crystal; system; method; remark; result
(100)-oriented Si0.5Ge0.5 in the 2×1 dimer reconstruction with one chemisorbed H at every dimer atom; "Ti atom (in C9H21O3Ti; bonded to 3 O, and to Si of the surface) of the adsorbed product of the step Si-H* + Ti(OiPr)4 → Si-Ti(OiPr)3* + iPrOH, surface concentration Γ = 0.82 nm⁻²"; HSE06 ΔSCF on r2SCAN+rVV10 geometries; "its lab check passed, but had no case like this; one random arrangement of the alloy; its calibration, in a metal, may not carry over; the product may have lower forms; less sure, as electrons probably drifted into a level that the hole pulls down; less sure for a transition metal in a compound"; Ti 2p3/2 core ionization energy (relative to the vacuum level of the surface with no adsorbate, calibrated using one experimental peak) 460.88 eV
OH-terminated anatase TiO2(001) (4.7 terminal OH nm⁻²); "surface Ti atom (bonded to 5 O, and to F of the adsorbate; 1.7 Å below the adsorbate-free surface's top heavy atom; Ti-O 1.75 to 2.14 Å, Ti-adsorbate F 2.03 Å) beside intact adsorbed MoF6, surface concentration Γ = 0.78 nm⁻²"; r2SCAN ΔSCF on r2SCAN+rVV10 geometries; "its lab check passed, but had no case like this; the real surface's full reconstruction is left out; its calibration, in a metal, may not carry over; at best metastable, as a reacted form is lower; less sure for a transition metal in a compound"; Ti 2p3/2 core ionization energy (relative to the vacuum level of the surface with no adsorbate, calibrated using one experimental peak) 463.54 eV
clean TiN(100); "surface Ti atom (bonded to 5 N, and to Al of the adsorbate; 0.2 Å below the adsorbate-free surface's top heavy atom) beside the adsorbed product of the step AlMe2(OiPr) → AlMe(OiPr)* + Me*, surface concentration Γ = 0.86 nm⁻²"; RPBE ΔSCF on r2SCAN+rVV10 geometries; "its lab check passed, but had no case like this; the program warned about the relaxation's electronic state; its calibration, in a metal, may not carry over; the product may have lower forms"; Ti 2p3/2 core-level binding energy relative to EF (calibrated against one experimental peak) 454.41 eV
TiN(001)/a-SiO2/TiN(001) stack with 1.7 extra O atoms per nm²; "added Ti atom (bonded to 4 O at 1.85 to 2.02 Å and 1 N at 2.05 Å; 2.1 Å into the amorphous SiO2 from the electrode's outer plane) at Ti on Si's site (2.1 Å into the amorphous SiO2 from the electrode's outer plane) in a stack"; PBEsol ΔSCF on r2SCAN geometries; "atoms' shifts narrowly missed their lab check; one small model of the interface; a final state screened by an electron from the metal, up to 1 eV under the poorly screened one"; "Fermi-level-referenced Ti 2p3/2 binding energy (calibrated with one measured line) 456.33 eV; Ti 2p core-level shift (CLS) referenced to the mean binding energy within the electrode in the absence of the defect 0.78 eV; initial-state part of ΔEB(Ti 2p) w.r.t. the mean EB of interior electrode sites with the defect absent 0.93 eV; screening contribution to the Ti 2p binding-energy shift, referenced to the average inside the electrode of the defect-free stack -0.15 eV"
orthorhombic Hf0.5Zr0.5O2 thin film between (111)-oriented TiN electrodes, with 5.6 additional oxygen atoms per square nanometer; "Ti atom (bonded to 3 N at 1.99 to 2.08 Å, 2 O at 2.17 to 2.27 Å and 1 Cl at 2.45 Å; bonded to the added Cl; in the electrode's outer plane that the polarization points towards) at interstitial Cl (1.5 Å into the orthorhombic Hf0.5Zr0.5O2 from the electrode's outer plane that the polarization points towards) in a stack"; PBEsol ΔSCF on r2SCAN geometries; "atoms' shifts narrowly missed their lab check; one small model of the interface; the oxide has a head-to-head domain wall; includes a wider rearrangement of the stack; atoms move off their sites"; "Fermi-level-referenced Ti 2p3/2 binding energy (calibrated with one measured line) 455.12 eV; Ti 2p core-level shift (CLS) referenced to the mean binding energy within the electrode in the absence of the defect -0.48 eV; initial-state part of ΔEB(Ti 2p) w.r.t. the mean EB of interior electrode sites with the defect absent -0.34 eV; screening contribution to the Ti 2p binding-energy shift, referenced to the average inside the electrode of the defect-free stack -0.14 eV"
bare C54-TiSi2(001); "surface Ti atom (bonded to 8 Si, and to O of the adsorbate; 0.2 Å above the adsorbate-free surface's top heavy atom) beside intact adsorbed MoOCl4, coverage 0.64 per nm²"; r2SCAN ΔSCF on r2SCAN+rVV10 geometries; "its lab check passed, but had no case like this; the thin slab distorts; the surface is metastable, as it has a lower form; partly dissociated, with a bond stretched by over 18%; its calibration, in a metal, may not carry over; at best metastable, as a reacted form is lower"; Ti 2p3/2 core-level binding energy relative to EF (calibrated against one experimental peak) 454.12 eV
bare Ti(0001); "surface Ti atom (bonded to H and 9 Ti, and to 2 O of the adsorbate; 0.1 Å above the adsorbate-free surface's top heavy atom) beside reacted hexafluoroacetylacetone (enol) (split into C5HF4O2 (on Ti), 2 × F (on Ti) and H (on Ti)), coverage 0.84 per nm²"; RPBE ΔSCF on r2SCAN+rVV10 geometries; "its lab check passed, but had no case like this; other products may be lower"; "Ti 2p3/2 core-level binding energy relative to EF (calibrated against one experimental peak) 454.07 eV; Ti 2p3/2 BE shift from the substrate signal 0.33 eV"
bare Ge(100) slab with p(2×2) dimer buckling; "Ti atom (in C6H18N3Ti; bonded to 3 N, and to Ge of the surface) of the adsorbed product of the step Ti(NMe2)4 → Ti(NMe2)3* + NMe2*, surface concentration Γ = 0.78 nm⁻²"; HSE06 ΔSCF on r2SCAN+rVV10 geometries; "its lab check passed, but had no case like this; its calibration, in a metal, may not carry over; the product may have lower forms; less sure, as electrons probably drifted into a level that the hole pulls down; less sure for a transition metal in a compound"; Ti 2p3/2 core ionization energy (relative to the vacuum level of the surface with no adsorbate, calibrated using one experimental peak) 460.21 eV
Ru(0001)–amorphous SiO2–Ru(0001) junction with O added at an areal density of 1.1 nm⁻²; "added Ti atom (bonded to 4 O at 1.77 to 1.89 Å; 2.6 Å into the amorphous SiO2 from the electrode's outer plane) at Ti on Si's site (2.6 Å into the amorphous SiO2 from the electrode's outer plane) in a stack"; r2SCAN ΔSCF; "atoms' shifts narrowly missed their lab check; one small model of the interface; a final state screened by an electron from the metal, up to 1 eV under the poorly screened one; the oxide's binding energies are probably too high"; Fermi-level-referenced Ti 2p3/2 binding energy (calibrated with one measured line) 456.30 eV